Computed values

| formula | case | functional | remark | result |
|---|---|---|---|---|
| amorphous mixed oxide of indium, gallium and zinc in the atomic proportions 1:3:6 | Ga atom (bonded to 4 O; 2.43 Å from the defect) at interstitial H (charge +1; as a hydroxyl; nearest metals Zn at 2.2 Å, Zn at 2.4 Å, Ga at 2.4 Å, In at 2.7 Å and Zn at 2.8 Å) | HSE06 on r²SCAN geometries | such values missed their lab check; a learned potential made the glass | ⁷¹Ga quadrupolar coupling constant C_Q 9.6 MHz |
| α-cristobalite SiO2(101) surface with 4.9 single silanol groups per nm² | band of the Si-O stretch of OH bonded to Si (one mode per cell) at the reacting site after the step O-HfCl3* + H2S → O-HfCl2(SH)* + HCl (earlier: HfCl4 binds at O-H and loses Cl as HCl), slab model with a cell area of 1.6 nm² | PBEsol | such values missed their lab check in r2SCAN+rVV10; the product may have lower forms | harmonic vibrational frequency 935 cm^-1 |
| reaction HfH(cyclo[CCHCHCHCH])(Cp)* → HfH(cyclo[CCHCHCHCH])* + (Cp)* on Hf/N-terminated HfN(100) | - | harmonic transition-state theory on optB88-vdW//rev-vdW-DF2 | the same calculation in rev-vdW-DF2 missed its lab check on barriers | log10 kf(200 °C) in s⁻¹ 5.2; log10 kf(300 °C) in s⁻¹ 6.6; log10 kf(400 °C) in s⁻¹ 7.6; log10 of the backward rate constant in site⁻¹ s⁻¹ at 300 °C and unit coverages 8.9 |
| gaseous B(iPr)Cl2 | name: dichloro(isopropyl)borane | binary-encounter-Bethe (BEB) theory on G0W0 levels//ωB97X-D3(BJ) | this method missed its lab check | maximum total electron-impact ionization cross section 17.2 Å² |
| the product complex of the gas-phase protolysis W(CH3O)2F4 + CH3OH → W(CH3O)3F3 + HF | singlet | PBE0-D3(BJ)//ωB97X-D3(BJ) | not checked against measurements | H − H(separated reactants) at 298 K -27.0 kJ/mol |
| (001) silicon with a Si4O5N2 overlayer | Si dangling bond (backed by three Si, a centre of the Pb family) with added SH near the interface, 0.9 Å from interface 1 on the Si side | HISS | one site in one model; the site was built around H, so may be tight; a lower structure may be missing; not checked against measurements | passivation reaction energy (negative if exothermic) exchanging atoms with orthorhombic S8 and H2 molecules (Fermi level at mid-gap of Si) 0.12 eV; ΔE_pass (from H2S, 1/2 H2 released, EF at Si midgap, negative if exothermic) 0.62 eV |
| amorphous In-Ga-Zn oxide (In:Ga:Zn = 1:4:1) | Ga atom (bonded to 4 O at 1.82 to 1.86 Å) (the 2nd highest in coupling of 3 such), defect-free, quenched sample 5 | LAK on r²SCAN geometries | such values missed their lab check; a learned potential made the glass | ⁷¹Ga quadrupolar coupling constant C_Q 13.0 MHz |
| gas-phase dissociation InCl2(hfac)⁺ → InCl2⁺ + hfac | hfac: hexafluoroacetylacetonato | ωB97M-V//ωB97X-D3(BJ) | not checked against measurements | E_diss at 0 K 2.06 eV |
| cubic BN | Mn(B) center, charge 0, spin 2, about D2d symmetry, nucleus: N with 4 B at 1.54 to 1.57 Å, 3.99 Å from the atom with the most spin, mean of 4 alike | r²SCAN on HSE06 geometries | the ground state is unsure; in a test radical the isotropic part was over 25% off the all-electron value | ¹⁴N Fermi contact hyperfine constant 1.30 MHz; ¹⁴N anisotropic hyperfine constant b (A∥ = a + 2b) 0.21 MHz |
| hydroxylated β-Ga2O3(010), with 5.8 terminal OH and 5.8 bridging OH per nm² | Hf atom (in C11H25HfN3; bonded to 3 N and 5 C, and to O of the surface) of reacted HfCp(NMe2)3 (turned into C11H25HfN3 (with H2 from the slab, on O)), coverage 0.73 per nm² | PBEsol ΔSCF on r²SCAN+rVV10 geometries | its lab check passed, but had no case like this; its calibration, in a metal, may not carry over; other products may be lower; less sure for a transition metal in a compound | EB(Hf 4f7/2) (adsorbate-free surface E_vac = 0, calibrated to one experimental line) 20.81 eV |
| shorted FeCAP made of (111)-oriented Pca21 ZrO2 and Ru(0001) electrodes | 6 cation planes thick, hcp Ru strained to fit the film, abrupt single-domain model, polarization counted from cubic fluorite, with 1/2 O removed and 1/2 F added for each outermost cation at its top interface, polarized away from the top interface | PBEsol on r²SCAN+rVV10 geometries | not checked against measurements; includes any change in the interface's reconstruction | energy change from the stoichiometric interface (relative to O2 and F2 at 0 K, uncorrected) 0.04 eV per O replaced |
| shorted FeCAP made of (001)-oriented Pca21 ZrO2 and W(110) electrodes | 8 cation planes thick, bcc W strained to fit the film, abrupt single-domain model, polarization counted from cubic fluorite, with 1/2 O removed and 1/2 N added for each outermost cation at its top interface, polarized away from the top interface | LDA on r²SCAN+rVV10 geometries | not checked against measurements | Δ(E_CBM − EF) at the top interface relative to the stoichiometric termination -0.10 eV |